* fluorinated α-Al2O3(0001), with 15.3 F per nm², ligand transfer F* + HI → I* + HF, which hands I to a top Al atom (originally bonded to 3 O and 3 F), 1.37 nm² cell: r2SCAN+rVV10 ZPVE correction to the activation barrier from the adsorbed state 0.06 eV, difference in zero-point vibrational energy between the transition state and the separated reactants 0.08 eV, ZPE contribution to the adsorption energy of the unreacted adsorbed state 0.02 eV, reaction ZPE change, ΔZPE_rxn (separated products minus separated reactants) 0.04 eV
* one Ag atom on free-standing monolayer 1H-MoSe2 with two Se vacancies, one in each face and as close as they can be: RPBE on r2SCAN+rVV10 geometries (remark: not checked against measurements) energy barrier for passing through the monolayer from the landing site 3.05 eV
* atomic C adsorbed on N-terminated ε-TaN(10-11): rev-vdW-DF2 nearest-neighbour C_ads–Ta_surf distance 2.08 angstrom
* Ni in place of one Al atom 4.0 Å below the Al-terminated Al3Ti(110) surface, Ni relaxes off the site: r2SCAN+rVV10 on rescaled rev-vdW-DF2 geometries (remark: the same calculation in rev-vdW-DF2 missed its lab check on pure metals) substitutional defect formation energy E$_f$ (μ_Ni from ferromagnetic bulk Ni, μ_Al from bulk Al) 1.08 eV
* the gas-phase dissociative electron attachment e⁻ + RuCl → Ru + Cl⁻: ωB97M-V//ωB97X-D3(BJ) (remark: not checked against measurements; includes a large, rough spin-orbit shift; an atom's spin-orbit lowering may be too small) thermodynamic energy threshold E$_{thr}$ at 0 K 0.36 eV
* slab model of the orthorhombic Pca21 Hf$_{0.5}$Zr$_{0.5}$O$_2$ (011) surface (free-standing, 8 cation layers), polar axis c, Hf and Zr in alternate planes, with 1 × (O replaced by NH) on each face per 37 Å² cell, faces named by its polarization as cut: r2SCAN+rVV10 (remark: not checked against measurements; the film left that phase as it relaxed, and what it became depends on the search; sensitive to the arrangement of H) difference in vacuum energy level, positively poled face minus negatively poled face -0.03 eV
* pair of neutral Mo and Pt atoms in vacuum, lowest electronic state found, relative to the separated-atom limit: scalar-relativistic MP2 (remark: not checked against measurements; lacks spin-orbit coupling, which matters here; far from CCSD(T), as second order isn't enough) V(r = 1.6 Å) 8.146 eV, V(r = 1.8 Å) -0.494 eV
* gas-phase dissociative ionization e⁻ + ZrF2(NMe2)2 → ZrF2(NMe2) + NMe2⁺ + 2 e⁻: ωB97M-V//ωB97X-D3(BJ) (remark: not checked against measurements; a ground state's spin is unsure; the ion is taken intact, though it has a lower isomer) thermodynamic energy threshold E$_{thr}$ at 0 K 12.56 eV
* Mo(CO)6* on CO-precovered Mo(110), 4.6 CO nm⁻², cell cross-section 1.75 nm^2: rev-vdW-DF2 net adsorbate charge (Bader partitioning of the electron density) -2.83 e, work function shift upon adsorption 0.05 eV, ω$_{max}$ of the adsorbate (harmonic) 2044 1/cm
* excess oxygen atom in a-Ir$_{45}$Ta$_{55}$, in one cell, at the highest saddle of the easiest endless path, with nearby atoms Ta 1.98, Ir 2.00, Ta 2.07, Ta 2.41 Å away, without zero-point energy: RPBE on rescaled r2SCAN geometries (remark: not checked against measurements; for H in metallic glasses such barriers are mostly above the measured ones; a learned potential made the glass) permeation activation energy E$_P$ per atom relative to O$_2$ gas in its triplet state -1.09 eV, activation energy for diffusion Q$_d$ 1.68 eV
* amorphous HfO2 with 6.7 OH per nm², reaction SiMe3(NEt2) → SiMe3* + NEt2* (SiMe3(NEt2) = (diethylamino)trimethylsilane), 1.19 nm² cell: r2SCAN+rVV10 (remark: one patch of a glass that a learned potential made) Bader atomic charge of the Hf atom taking part in the reaction, at the transition state 2.73 e, Bader atomic charge of the O atom taking part in the reaction, at the transition state -1.43 e, Bader atomic charge of the Si atom taking part in the reaction, at the transition state 2.96 e, Bader atomic charge of the N atom taking part in the reaction, at the transition state -1.23 e
* monolayer of MoS2, one impact of a neutral 25 eV Ar atom, incident along the normal, aimed at a point 0.1 Å from the highest Mo atom, on a line that passes 1.77 Å from S at the top and 1.80 Å from S at the top, slab at 0 K, depths below the host's highest atom, negative above it: r2SCAN molecular dynamics (remark: one trajectory, not a mean) kinetic energy carried by the projectile 48.4 fs into the trajectory 1.47 eV, kinetic energy carried by the projectile 66.3 fs into the trajectory 3.44 eV, kinetic energy carried by the projectile 81.7 fs into the trajectory 4.03 eV, kinetic energy carried by the projectile 96.1 fs into the trajectory 4.42 eV, kinetic energy carried by the projectile 110 fs into the trajectory 4.61 eV, kinetic energy carried by the projectile 123.7 fs into the trajectory 4.64 eV
* sinoite (Si$_2$ON$_2$), silicon-site beryllium: DD-RSH-CAM (remark: the host's gap may be too wide) trap level E$_t$ − E$_v$ (0/-1) 2.46 eV, trap depth E$_c$ − E$_t$ (0/-1) 5.65 eV, trap level E$_t$ − E$_v$ (-1/-2) 3.17 eV, trap depth E$_c$ − E$_t$ (-1/-2) 4.94 eV
* Si(001)-(2×1) slab with the remaining surface sites passivated by hydrogen, band of the Ge-H stretch of GeH bonded to Ge and two Si (one mode per cell) at the reacting site after the step SiH3CH3(g) → SiH2CH3* + H* (at the two atoms of one dimer (bare Ge and bare Ge)), slab model with a cell area of 2.4 nm²: DFT-PBEsol (remark: the product may have lower forms) mean bond distance of the stretching bonds 1.547 angstrom
* amorphous In-Ga oxide (In:Ga = 3:1), O atom (bonded to 2 In and 1 Ga; 2.90 Å from the defect) at interstitial H (charge +1; as a hydroxyl; nearest metals Ga at 2.3 Å, In at 2.6 Å, In at 2.8 Å, In at 3.0 Å and In at 3.0 Å): HSE06 on r2SCAN geometries (remark: such values missed their lab check; a learned potential made the glass) oxygen-17 quadrupolar coupling C_Q 5.24 MHz
* initially bare Ni(100), after adsorbing 12.5 S per nm², 0.96 nm² cell: r2SCAN+rVV10 (remark: a rebuilt layer, which a real surface needn't reach; from a provisional projection; this coverage is unstable against its neighbours, or a lower structure was missed) ⟨ICOHP⟩ of S–Ni bonds, added S bound to 4 Ni -2.39 eV, mean S-Ni bond order (ICOBI) for added S bonded to 4 Ni 0.36
* S at the Σ9 (114)[1-10] symmetric tilt grain boundary in fcc Cu, substituting for Cu, 3.69 solute atoms per nm²: r2SCAN + Landauer transport (remark: this method missed its lab check on pure metals' clean boundaries; a lower structure may exist; may not be converged) added area-specific resistance vs. the undoped boundary 0.342 fΩ m², RA 0.460 fΩ m², electron reflection coefficient R (mean) 34.2 %, Landauer conductance per unit area 0.7444 ×10¹⁵ S/m²
* interstitial oxygen in amorphous Ga$_2$O$_3$, site optimized at q = 0 to a peroxide unit, with Ga neighbors 1.88 and 2.08 Å from one O and 1.88 and 2.01 Å from the other: DFT-HSE06 (remark: a learned potential made the glass; not checked against measurements, and a related check on crystals missed; a single hole may be bound too weakly; one site in one model; a lower form of another sort isn't counted) trap depth E$_c$ − E$_t$ (0/-1) 1.48 eV, trap depth E$_c$ − E$_t$ (-1/-2) 2.35 eV, trap level E$_t$ − E$_v$ (0/-1) 2.20 eV, trap level E$_t$ − E$_v$ (-1/-2) 1.32 eV
* atomic boron adsorbed as a layer on Co(0001), periodic surface cell of 0.85 square nanometres: RPBE//rev-vdW-DF2 (remark: not checked against measurements; at best metastable in rev-vdW-DF2; lies above a mixture of thinner and denser layers in rev-vdW-DF2; may be far too high, as forms that rebuild the surface were set aside) E$_f$ per adsorbate at 14.1 nm⁻² (average, referenced to BH$_3$(g) and H$_2$(g)) -0.81 eV
* H interstitial in amorphous In-Ga-Zn-O (In:Ga:Zn = 1:1:4), q = +1, hydroxyl with O–Zn = 1.98 Å and O–In = 2.06 Å, next O at 1.71 Å from H: DFT-r2SCAN (remark: a learned potential made the glass; this method's wavenumbers just missed their lab check) harmonic O–H stretch wavenumber 3267 1/cm, O–H distance 0.985 angstrom, Bader charge on H 0.60 e
* bare (0001) face of ruthenium, reaction [C2H3O2]* + Ru(PhEt)(Et-chd) → [C2H3O2]Ru(PhEt)* + Et-chd (Ru(PhEt)(Et-chd) = (1-ethyl-1,4-cyclohexadiene)(ethylbenzene)ruthenium) at a full inhibitor layer of acetic acid (bound by AcOH → C2H3O2* + ½ H2; 7.6 per nm²), lateral cell area 1.57 nm², under 10 Pa of gas: transition-state theory on rev-vdW-DF2//r2SCAN+rVV10 (remark: not checked against measurements; a higher saddle may lie on the way; from a constrained structure, not a true saddle; with estimated vibrations) Arrhenius activation energy for reaction from the adsorbed state (250 °C) 3.45 eV, log10 of the surface reaction rate constant relative to the adsorbed state, k in s⁻¹, T = 250 °C -18.3, base-10 logarithm of the reactive sticking coefficient, 250 °C -34.1
* am-InGaZnO$_4$, O atom (bonded to 2 In and 1 Ga; to 2 In, 1 Ga and 1 Zn without the defect; 2.88 Å from the defect) at an O vacancy holding one H (charge +1; as H on metal; the missing O was bonded to 1 In, 2 Ga and 1 Zn; nearest metals Zn at 2.0 Å, Ga at 2.2 Å, In at 2.3 Å, Zn at 3.3 Å and Ga at 3.4 Å): LAK on r2SCAN geometries (remark: such values missed their lab check; a learned potential made the glass; includes a lasting rearrangement of the glass; the sign means little, as η is near 1) oxygen-17 quadrupolar coupling C_Q -2.22 MHz
* single lithium adatom on suspended monolayer GaS without defects: HSE06+rVV10 on r2SCAN+rVV10 geometries (remark: not checked against measurements) energy barrier for passing through the monolayer from the landing site 1.15 eV
* oxygen vacancy near the SiO$_2$/GaN(1$\bar{1}$00) interface, site in the amorphous SiO$_2$ film, 3.5 Å off interface 2, CN = 2 (Si): DFT-r2SCAN (remark: one site in one model; the same calculation in HSE06 missed its lab check) E$_t$ − E$_v$ (+2/0), GaN 1.47 eV
* amorphous mixed oxide of indium, gallium and zinc in the atomic proportions 1:3:6, O atom (bonded to 1 In, 1 Ga and 2 Zn; 3.26 Å from the defect) at an O vacancy (charge 0; the missing O was bonded to 1 In, 1 Ga and 2 Zn; nearest metals Ga at 1.7 Å, Zn at 1.7 Å, Zn at 1.9 Å, In at 2.8 Å and Ga at 3.5 Å): LAK on r2SCAN geometries (remark: such values missed their lab check; a learned potential made the glass) oxygen-17 quadrupolar coupling C_Q -2.16 MHz
* TiN(001)/a-Al$_2$O$_3$/TiN(001) stack with 5.2 extra O atoms per nm², Al atom (bonded to 4 O at 1.76 to 1.87 Å; bonded to the added O; 3.2 Å into the amorphous Al2O3 from the electrode's outer plane) at interstitial O (2.1 Å into the amorphous Al2O3 from the electrode's outer plane) in a stack: PBEsol ΔSCF on r2SCAN geometries (remark: atoms' shifts narrowly missed their lab check; one small model of the interface; the stack has a lower, rebuilt form; includes a wider rearrangement of the stack; atoms move off their sites; the frozen core made Al's shifts 12% off in test molecules) defect-induced shift in the Al 2p binding energy of the same atom 0.26 eV, initial-state contribution to the Al 2p core-level shift relative to the same atom without the defect 0.23 eV, core-hole screening contribution to the Al 2p shift with respect to the same atom in the absence of the defect 0.03 eV
* Ge [Fd$\bar{3}$m], pulled along [100] under a steady isostatic pressure of 8 GPa, otherwise free to deform, stress and strain zeroed after pressurization: DFT-r2SCAN (remark: not checked against measurements; in r2SCAN an instability sets in before the peak) ideal tensile strength (ITS, first local maximum in true stress) 22.5 GPa, engineering tensile strain at peak stress 23.5 %
* rutile-type TiO$_2$–GeO$_2$ superlattice with (100) interfaces, 2 and 1 cation planes in turn, stress-free, space group Pnnm, the ideal rutile cell's axes: r2SCAN+rVV10 (remark: not checked against measurements) a-axis length 4.538 angstrom, lattice parameter b 4.534 angstrom, lattice parameter c 2.919 angstrom, V per formula unit 30.03 Å³
* an isolated pair of neutral Mg and Kr atoms, lowest electronic state found, spin-unrestricted: scalar-relativistic PBE0 (remark: unlike r2SCAN's) difference between the numbers of majority- and minority-spin electrons at 0.3 Å 2, difference between the numbers of majority- and minority-spin electrons at 0.35 Å 2, difference between the numbers of majority- and minority-spin electrons at 0.4 Å 2, difference between the numbers of majority- and minority-spin electrons at 0.45 Å 2, difference between the numbers of majority- and minority-spin electrons at 0.5 Å 2, difference between the numbers of majority- and minority-spin electrons at 0.6 Å 2
* the gas-phase dissociative ionization e⁻ + Ir(O2CH) → Ir⁺ + O2CH + 2 e⁻: CCSD(T)//ωB97X-D3(BJ) (remark: not checked against measurements; a ground state's spin is unsure) thermodynamic energy threshold E$_{thr}$ at 0 K 11.97 eV
* (Ca, V) co-doped layered hexagonal AlN with 4.17% Ca and 2.08% V on the cation sites, layers held flat, fully relaxed, single Al$_{45}$Ca$_2$VN$_{48}$ SQS: DFT (LDA) (remark: not checked against measurements) energy relative to the wurtzite phase 159.0 meV per formula unit
* Si$_4$O$_5$N$_2$ layer on Si(001), Si dangling bond (backed by three Si, a model of the Pb1 centre) near the interface, 1.0 Å into the Si from interface 2, total charge 0, reaction: Si-H + H2O → Si-OH + H2: r2SCAN + harmonic transition-state theory (remark: one path at one site in one model; the bonds that change differ from those named; the products have a lower arrangement; only H's modes are counted; no tunnelling; not checked against measurements) reverse-rate isotope ratio, H over D, at T = 125 °C 2.5, reverse-rate isotope ratio, H over D, at T = 400 °C 2.2